Computed values

Calculations on Sc$_{10}$TaGe$_5$ (space group #12) (close pair) with mBEEF (remark: doubtful: it includes the strain energy of another functional's geometry) yield a pair binding energy (negative = bound) of -0.291 eV.